Computed values

According to r2SCAN+rVV10 on rescaled rev-vdW-DF2 geometries, one Zn atom filling a single Si vacancy 0.4 Å beneath the Sc-terminated (010) facet of ScSi (axes c < a < b) (remark: the same calculation in rev-vdW-DF2 missed its lab check on pure metals; reference state: run without spin, though it may be magnetic) has an energy of segregation from the corresponding site 5.4 Å deep to this site (negative if favorable) of -0.30 eV.

According to RPBE on rescaled r2SCAN geometries (VASP), In_Al at the (111) CTB in cubic aluminum (Fm-3m) (remark: not checked against measurements) has an E_seg at the site nearest the fault plane, negative for binding of -0.053 eV.

According to RPBE on rescaled rev-vdW-DF2 geometries, a single As-for-Co substitution 0.9 Å under the mixed Co–Si termination of CoSi(100) (As shifts off the site during geometry optimization) (remark: the same calculation in rev-vdW-DF2 missed its lab check on pure metals) has an energy of segregation from the corresponding site 4.3 Å deep to this site (negative if favorable) of -3.97 eV.

At the r2SCAN+rVV10 on rescaled rev-vdW-DF2 geometries level, B in place of one Ti atom in the top plane of the Si/Ti-terminated C54-TiSi2(131) surface (c > b > a cell setting, B does not stay on the site when relaxed) (remark: the same calculation in rev-vdW-DF2 missed its lab check on pure metals; metastable, as the impurity lies lower away from the site; reference state: metastable, as the impurity lies lower away from the site) shows an energy of segregation from the corresponding site 4.6 Å deep to this site (negative if favorable) of -2.26 eV.

According to RPBE on r2SCAN geometries, Co_Al at the (110) APB in cubic ruthenium aluminide (Pm-3m) (1/2[1-11] shift, after a sideways translation away from the ideal geometry) (remark: not checked against measurements) has an E_seg at the site nearest the fault plane, negative for binding of -0.243 eV.

At the HSE06 on r2SCAN geometries (VASP) level, Sn_P at the (111) CTB in cubic indium phosphide (F-43m) (rotation-type twin, total supercell charge -1) (remark: not checked against measurements; uncertain by about 0.005 eV from the potential step across the fault) shows a dopant segregation energy at the site closest to the fault plane, taken from the side of the polar fault with the lower dopant energy, negative values meaning segregation is favored of 0.012 eV and a dopant segregation energy at the most favorable site near the fault, taken from the side of the polar fault with the lower dopant energy, negative values meaning segregation is favored of 0.005 eV.

At the PBEsol on rescaled r2SCAN geometries (VASP) level, Li occupying an interstitial site at a (5,3)-type triple Shockley fault lying in the (0001) plane of hexagonal silicon carbide (P6_3mc) (polytype 4H, Zhdanov numbers along the outward normal of the Si face, net charge +1) (remark: not checked against measurements; uncertain by about 0.01 eV from the potential step across the fault) shows an energy of segregation from the guest's lower-energy side of the polar fault to its preferred site within or next to the fault (negative when bound) of 0.064 eV.

According to r²SCAN, Zn on Ga's site at the I2 stacking fault on (0001) in GaN (P63mc) (charge -1) (remark: not checked against measurements) has a dopant segregation energy at the site closest to the fault plane, taken from the side of the polar fault with the lower dopant energy, negative values meaning segregation is favored of 0.078 eV and a dopant segregation energy at the most favorable site near the fault, taken from the side of the polar fault with the lower dopant energy, negative values meaning segregation is favored of 0.004 eV.

At the RPBE on r2SCAN geometries level, Co substituting for Pt at the unstable stacking fault for 1/6[11-2] slip on (111) in cubic platinum (Fm-3m) (remark: not checked against measurements) shows an E_seg at the site nearest the fault plane, negative for binding of 0.074 eV and a ΔE_seg (most favorable site near the fault, negative = segregation favored) of -0.027 eV.

At the r²SCAN level, I replacing O at the I_2 fault, (0001) plane, in hexagonal zinc oxide (P6_3mc) (defect charge of +1) (remark: not checked against measurements) shows a dopant segregation energy at the site closest to the fault plane, taken from the side of the polar fault with the lower dopant energy, negative values meaning segregation is favored of -0.061 eV.

At the BEEF-vdW on rescaled rev-vdW-DF2 geometries level, a single O-for-Ni substitution 1.7 Å under the mixed Ni–Si termination of NiSi(111) (b < a < c setting, O relaxes off-site) (remark: the same calculation in rev-vdW-DF2 missed its lab check on pure metals; metastable, as the impurity lies lower away from the site; reference state: a whole plane shifted sideways, so it may depend on the slab's size) shows an energy of segregation from the corresponding site 4.0 Å deep to this site (negative if favorable) of -1.15 eV.

At the RPBE on r2SCAN geometries level, S replacing Os at the I_2 fault, (0001) plane, in hexagonal osmium (P6_3/mmc) (remark: not checked against measurements; the reference site may not be converged; a lower structure may be missing) shows an E_seg at the site nearest the fault plane, negative for binding of -0.533 eV.

At the RPBE on r2SCAN geometries level, Ga substituting for Ru at the unstable stacking fault for 1/3[1-100] slip on (0001) in hexagonal ruthenium (P6_3/mmc) (remark: not checked against measurements; the reference site may not be converged) shows an E_seg at the site nearest the fault plane, negative for binding of -0.558 eV.

According to RPBE on r2SCAN geometries, Ge on W's site at the top of the slip by 1/2[1-11] on (110) in W (Im-3m) (remark: not checked against measurements) has an E_seg at the site nearest the fault plane, negative for binding of -0.923 eV.

At the PBEsol on r2SCAN geometries level, Ge_Nb at the (112) CTB in cubic niobium (Im-3m) (after a lateral shift from the ideal structure) (remark: not checked against measurements; the reference site may not be converged) shows an E_seg at the site nearest the fault plane, negative for binding of -0.113 eV.

At the PBEsol on r2SCAN geometries level, Zr on Ir's site at the antiphase boundary on (110) in IrAl (Pm-3m) (with a shift of 1/2[1-11], after sliding sideways from the ideal structure) (remark: not checked against measurements; this method finds another magnetic state) shows an E_seg at the site nearest the fault plane, negative for binding of -1.596 eV.